First-principles data

[HISS] Cu2Pt2AsPS4 in Cm: enthalpy of mixing ΔH_mix from the Cmc21 end members PtCuPS2 and PtCuAsS2 = 4.810 meV per atom